First-principles data

With rev-vdW-DF2//r2SCAN+rVV10, we obtain for the reaction O-H* + HfCp2Cl2 → O-Hf(C5H5)2Cl* + HCl (HfCp2Cl2 = dichlorobis(cyclopentadienyl)hafnium) at a full inhibitor layer of acetic acid (bound by AcOH + OH* → C2H3O2* + H2O; 3.4 per nm²), less one molecule per cell, on amorphous SiO2 with 4.1 OH per nm² (1.45 nm² cell) (remark: not checked against measurements; one patch of a glass that a learned potential made; the slab has a lower form) a reaction energy (from the separated reactants to the adsorbed products) of 0.16 eV.